Relaxed structures from a DFT study of GaMe3 adsorbed on β-Si3N4(0001) with 6.0 Si-H and 6.0 NH per nm²

They can include metastable forms and reference structures, such as a clean host or a free molecule. Learned potentials proposed many of the starting structures, and made any amorphous part.

A slab (C3GaH45N60Si45), relaxed in r2SCAN+rVV10 with the first 60 atoms held:
154
Lattice="13.1581 0 0 -6.5791 11.3953 0 0 0 29" pbc="T T F"
H 10.907 0.976 5
H 6.859 1.361 5
H 1.971 1.461 5
H 4.328 4.775 5
H 0.28 5.159 5
H 8.55 5.26 5
H -2.251 8.573 5
H 6.859 8.957 5
H 1.971 9.058 5
H 4.546 1.866 5.36
H -0.657 2.727 5.36
H 9.268 3.005 5.359
H -2.033 5.664 5.36
H 5.922 6.525 5.36
H 2.689 6.803 5.359
H 4.546 9.463 5.36
H -0.657 10.323 5.36
H -3.89 10.602 5.359
N 8.772 0 6.197
Si 10.487 0.212 6.197
Si 7.731 1.379 6.197
Si 1.52 2.207 6.197
N -0.203 2.392 6.197
N 4.609 2.426 6.197
N 8.752 2.779 6.197
N 2.193 3.798 6.197
Si 3.908 4.011 6.197
Si 1.152 5.177 6.197
Si 8.099 6.006 6.197
N -1.97 6.225 6.197
N 6.376 6.191 6.197
N 2.173 6.577 6.197
N -4.386 7.597 6.197
Si -2.672 7.809 6.197
Si 7.731 8.975 6.197
Si 1.52 9.804 6.197
N -0.203 9.989 6.197
N 4.609 10.023 6.197
N -4.406 10.375 6.197
N 4.386 0 7.649
N 10.985 1.02 7.649
N 1.97 1.372 7.649
N 6.782 1.406 7.649
Si 5.059 1.591 7.649
Si -1.152 2.42 7.649
Si 9.251 3.586 7.649
N -2.193 3.799 7.649
N 4.406 4.818 7.649
N 0.203 5.205 7.649
N 8.549 5.171 7.649
Si -1.52 5.389 7.649
Si 5.427 6.218 7.649
Si 2.672 7.384 7.649
N 4.386 7.597 7.649
N -2.173 8.617 7.649
N 1.97 8.969 7.649
N 6.782 9.003 7.649
Si 5.059 9.188 7.649
Si -1.152 10.017 7.649
Si -3.908 11.183 7.649
N 8.771 0.001 9.11
Si 10.487 0.201 9.094
Si 7.739 1.386 9.095
Si 1.509 2.214 9.086
N -0.218 2.392 9.104
N 4.615 2.413 9.105
N 8.76 2.791 9.104
N 2.193 3.8 9.11
Si 3.91 4.001 9.094
Si 1.16 5.187 9.094
Si 8.089 6.01 9.095
N -1.963 6.211 9.104
N 6.361 6.191 9.103
N 2.181 6.591 9.105
N -4.386 7.597 9.111
Si -2.669 7.799 9.095
Si 7.739 8.982 9.094
Si 1.509 9.809 9.095
N -0.219 9.99 9.105
N 4.616 10.01 9.104
N -4.399 10.389 9.103
N 10.962 1.02 10.533
N 1.986 1.39 10.523
N 6.791 1.386 10.534
N 4.382 4.824 10.532
N 0.213 5.185 10.535
N 8.563 5.189 10.533
N -2.195 8.618 10.534
N 1.984 8.99 10.534
N 6.793 8.986 10.533
Si 5.076 1.59 10.571
Si -1.164 2.401 10.568
Si 9.242 3.601 10.57
Si -1.503 5.387 10.568
Si 5.419 6.206 10.568
Si 2.665 7.404 10.569
Si 5.078 9.191 10.571
Si -1.16 10.001 10.572
Si -3.914 11.193 10.569
N 4.385 -0.001 10.683
N -2.192 3.796 10.684
N 4.388 7.6 10.682
Si 10.474 0.255 12.011
Si 7.699 1.347 12.01
Si 1.56 2.223 11.965
N -0.142 2.353 11.955
N 4.601 2.494 11.953
N 8.697 2.742 11.953
Si 3.902 4.057 12.007
Si 1.121 5.158 12.009
Si 8.142 5.997 12.008
N 6.435 6.162 11.952
N -1.974 6.286 11.952
N 2.12 6.547 11.954
Si -2.679 7.848 12.008
Si 7.702 8.946 12.008
Si 1.559 9.794 12.011
N -0.146 9.959 11.956
N 4.61 10.093 11.956
N -4.463 10.345 11.958
N 2.194 3.806 12.149
N 8.772 0 12.157
N -4.383 7.598 12.156
H 4.609 1.963 12.816
H -0.589 2.678 12.802
H 9.196 2.981 12.799
H -2.021 5.733 12.798
H 5.982 6.489 12.795
H 2.612 6.792 12.803
H 4.577 9.544 12.805
H -0.608 10.246 12.81
H -3.905 10.527 12.785
H 2.036 1.389 13.113
H 10.944 1.048 13.168
H 6.783 1.364 13.171
H 4.366 4.844 13.169
H 0.21 5.161 13.175
H 8.588 5.196 13.169
H -2.204 8.63 13.168
H 6.78 8.947 13.165
H 2.007 8.993 13.171
H 4.334 0.122 13.824
H -6.389 11.184 14.324
C -2.71 11.37 14.805
H -2.923 10.304 14.912
Ga 2.255 1.108 15.059
H 3.477 3.391 15.198
H 1.725 3.629 15.235
C 0.494 0.256 15.264
H 4.624 0.242 15.549
H -0.279 0.969 15.556
C 2.538 2.985 15.577
H -6.046 10.865 16.023
H 2.57 3.048 16.669

A slab (C3GaH45N60Si45), relaxed in r2SCAN+rVV10 with the first 60 atoms held:
154
Lattice="13.1581 0 0 -6.5791 11.3953 0 0 0 29" pbc="T T F"
H 10.907 0.976 5
H 6.859 1.361 5
H 1.971 1.461 5
H 4.328 4.775 5
H 0.28 5.159 5
H 8.55 5.26 5
H -2.251 8.573 5
H 6.859 8.957 5
H 1.971 9.058 5
H 4.546 1.866 5.36
H -0.657 2.727 5.36
H 9.268 3.005 5.359
H -2.033 5.664 5.36
H 5.922 6.525 5.36
H 2.689 6.803 5.359
H 4.546 9.463 5.36
H -0.657 10.323 5.36
H -3.89 10.602 5.359
N 8.772 0 6.197
Si 10.487 0.212 6.197
Si 7.731 1.379 6.197
Si 1.52 2.207 6.197
N -0.203 2.392 6.197
N 4.609 2.426 6.197
N 8.752 2.779 6.197
N 2.193 3.798 6.197
Si 3.908 4.011 6.197
Si 1.152 5.177 6.197
Si 8.099 6.006 6.197
N -1.97 6.225 6.197
N 6.376 6.191 6.197
N 2.173 6.577 6.197
N -4.386 7.597 6.197
Si -2.672 7.809 6.197
Si 7.731 8.975 6.197
Si 1.52 9.804 6.197
N -0.203 9.989 6.197
N 4.609 10.023 6.197
N -4.406 10.375 6.197
N 4.386 0 7.649
N 10.985 1.02 7.649
N 1.97 1.372 7.649
N 6.782 1.406 7.649
Si 5.059 1.591 7.649
Si -1.152 2.42 7.649
Si 9.251 3.586 7.649
N -2.193 3.799 7.649
N 4.406 4.818 7.649
N 0.203 5.205 7.649
N 8.549 5.171 7.649
Si -1.52 5.389 7.649
Si 5.427 6.218 7.649
Si 2.672 7.384 7.649
N 4.386 7.597 7.649
N -2.173 8.617 7.649
N 1.97 8.969 7.649
N 6.782 9.003 7.649
Si 5.059 9.188 7.649
Si -1.152 10.017 7.649
Si -3.908 11.183 7.649
N 8.771 0.001 9.11
Si 10.487 0.201 9.094
Si 7.739 1.386 9.095
Si 1.509 2.214 9.086
N -0.218 2.393 9.104
N 4.614 2.412 9.105
N 8.761 2.791 9.104
N 2.193 3.799 9.111
Si 3.91 4 9.095
Si 1.16 5.186 9.095
Si 8.089 6.01 9.094
N -1.962 6.212 9.104
N 6.361 6.19 9.103
N 2.182 6.59 9.105
N -4.385 7.597 9.11
Si -2.669 7.799 9.095
Si 7.739 8.982 9.093
Si 1.509 9.809 9.095
N -0.219 9.99 9.104
N 4.615 10.01 9.104
N -4.399 10.388 9.103
N 10.963 1.021 10.533
N 1.983 1.389 10.523
N 6.791 1.387 10.534
N 4.383 4.822 10.534
N 0.214 5.186 10.536
N 8.564 5.189 10.533
N -2.195 8.619 10.534
N 1.983 8.989 10.534
N 6.791 8.983 10.53
Si 5.076 1.589 10.571
Si -1.164 2.403 10.567
Si 9.243 3.602 10.569
Si -1.502 5.39 10.57
Si 5.419 6.205 10.569
Si 2.665 7.403 10.569
Si 5.077 9.189 10.569
Si -1.16 10.002 10.572
Si -3.916 11.192 10.57
N -2.19 3.798 10.685
N 4.387 7.598 10.682
N -2.195 11.394 10.684
Si 10.475 0.255 12.009
Si 7.701 1.349 12.009
Si 1.559 2.224 11.965
N -0.142 2.356 11.956
N 4.599 2.489 11.954
N 8.7 2.742 11.952
Si 3.903 4.053 12.009
Si 1.122 5.158 12.01
Si 8.142 5.996 12.007
N 6.436 6.16 11.952
N -1.972 6.291 11.954
N 2.121 6.546 11.955
Si -2.682 7.851 12.01
Si 7.696 8.942 12.006
Si 1.561 9.795 12.01
N -0.144 9.963 11.956
N 4.611 10.093 11.954
N -4.471 10.343 11.957
N 8.773 0.001 12.155
N 2.194 3.805 12.152
N -4.385 7.598 12.156
H 4.593 1.948 12.811
H -0.583 2.714 12.794
H 9.196 2.984 12.8
H -2.021 5.737 12.799
H 5.983 6.49 12.795
H 2.615 6.792 12.803
H 4.59 9.548 12.806
H -0.597 10.285 12.803
H -3.933 10.535 12.793
H 2.032 1.384 13.111
H 10.947 1.044 13.169
H 6.787 1.367 13.17
H 4.366 4.837 13.174
H 0.208 5.161 13.174
H 8.589 5.196 13.169
H -2.213 8.64 13.17
H 6.769 8.937 13.156
H 2.009 8.995 13.17
H -2.303 11.37 13.769
H 0.078 0.009 14.396
C 4.122 0.355 14.784
Ga 2.3 1.106 15.049
H 4.905 1.091 14.982
H 2.905 3.615 15.184
H -5.497 10.223 15.238
C -5.805 11.27 15.228
H 1.154 3.405 15.327
H -2.302 10.906 15.461
C 2.122 2.984 15.607
H 0.228 0.079 16.152
H 2.199 3.043 16.696

The free adsorbate (C3GaH9), relaxed in r2SCAN+rVV10:
13
C3GaH9
Ga 0.005 0.003 -0.002
C 1.583 -1.159 0.013
H 1.342 -2.202 -0.191
H 2.055 -1.111 0.998
H 2.33 -0.821 -0.708
C 0.209 1.952 -0.06
H -0.294 2.41 0.796
H -0.278 2.351 -0.954
H 1.249 2.275 -0.063
C -1.787 -0.79 0.045
H -2.576 -0.057 0.21
H -1.987 -1.294 -0.905
H -1.852 -1.556 0.821
